HSE06 + spin-orbit coupling run on Ga0.625In0.375Sb/Ga0.9375Al0.0625Sb heterostructure (substrate: Ga0.9375Al0.0625Sb(001)) finished: conduction-band edge of Ga0.9375Al0.0625Sb above that of Ga0.625In0.375Sb = 0.148 eV, valence-band edge of Ga0.625In0.375Sb above that of Ga0.9375Al0.0625Sb = 0.158 eV, computed bandgap of Ga0.625In0.375Sb = 0.331 eV, computed bandgap of Ga0.9375Al0.0625Sb = 0.637 eV
HSE06 + spin-orbit coupling run on Al₀.₇₅In₀.₂₅As/AlAs heterostructure (substrate: GaAs(001)) finished: conduction-band edge of AlAs above that of Al0.75In0.25As = -0.071 eV, valence-band edge of Al0.75In0.25As above that of AlAs = 0.251 eV, computed bandgap of Al0.75In0.25As = 1.791 eV, computed bandgap of AlAs = 1.971 eV
HSE06 + spin-orbit coupling run on Al0.625Ga0.375As0.375P0.625/GaAs on GaAs(001) finished: conduction-band edge of GaAs above that of Al₀.₆₂₅Ga₀.₃₇₅As₀.₃₇₅P₀.₆₂₅ = -0.012 eV, valence-band edge of Al₀.₆₂₅Ga₀.₃₇₅As₀.₃₇₅P₀.₆₂₅ above that of GaAs = -0.547 eV, computed bandgap of Al₀.₆₂₅Ga₀.₃₇₅As₀.₃₇₅P₀.₆₂₅ = 1.864 eV, computed bandgap of GaAs = 1.304 eV
HSE06 + spin-orbit coupling run on GaP/Al0.375Ga0.625As0.0625P0.9375 on GaP(001) finished: conduction-band edge of Al₀.₃₇₅Ga₀.₆₂₅As₀.₀₆₂₅P₀.₉₃₇₅ above that of GaP = -0.223 eV, valence-band edge of GaP above that of Al₀.₃₇₅Ga₀.₆₂₅As₀.₀₆₂₅P₀.₉₃₇₅ = 0.151 eV, computed bandgap of GaP = 2.218 eV, computed bandgap of Al₀.₃₇₅Ga₀.₆₂₅As₀.₀₆₂₅P₀.₉₃₇₅ = 2.146 eV
HSE06 + spin-orbit coupling run on In0.75Al0.25As/In0.1875Al0.8125As on InP(001) finished: conduction-band edge of In₀.₁₈₇₅Al₀.₈₁₂₅As above that of In₀.₇₅Al₀.₂₅As = 0.601 eV, valence-band edge of In₀.₇₅Al₀.₂₅As above that of In₀.₁₈₇₅Al₀.₈₁₂₅As = 0.274 eV, computed bandgap of In₀.₇₅Al₀.₂₅As = 0.878 eV, computed bandgap of In₀.₁₈₇₅Al₀.₈₁₂₅As = 1.753 eV
HSE06 + spin-orbit coupling run on GaP/AlP heterostructure (substrate: AlP₀.₉₃₇₅Sb₀.₀₆₂₅(001)) finished: conduction-band edge of AlP above that of GaP = -0.484 eV, valence-band edge of GaP above that of AlP = 0.635 eV, computed bandgap of GaP = 2.022 eV, computed bandgap of AlP = 2.173 eV; vs measured: the interface of AlP with GaP (zincblende): valence band offset 0.55 eV (GaP's edge is the higher)
a dielectric-dependent hybrid + spin-orbit coupling run on Ba0.5Sr0.5Sn0.5Ti0.5O3/KTaO3 on KTaO3(001) (remark: this method failed a lab check: barrier for electrons) finished: conduction-band edge of KTaO₃ above that of Ba₀.₅Sr₀.₅Sn₀.₅Ti₀.₅O₃ = -1.375 eV
a dielectric-dependent hybrid + spin-orbit coupling run on Sr₀.₅Pb₀.₅Zr₀.₇₅Ti₀.₂₅O₃/Ag₀.₅K₀.₅TaO₃ heterostructure (substrate: KTaO₃(001)) (remark: this method failed a lab check: barrier for electrons) finished: conduction-band edge of Ag0.5K0.5TaO3 above that of Sr0.5Pb0.5Zr0.75Ti0.25O3 = -0.782 eV